Calculated properties

When a single Cu adatom on Cu(111) with Ta in a quarter of its top layer is calculated with transition-state theory on PBEsol with r2SCAN+rVV10's prefactor (remark: not checked against measurements; the added element's arrangement is assumed), the rate per path of hopping in the easiest direction (25 °C) is 1.1e+07 s⁻¹, the rate per path of hopping in the easiest direction (100 °C) is 1.4e+08 s⁻¹, the rate per path of hopping in the easiest direction (250 °C) is 2.5e+09 s⁻¹ and the rate per path of hopping in the easiest direction (400 °C) is 1.2e+10 s⁻¹.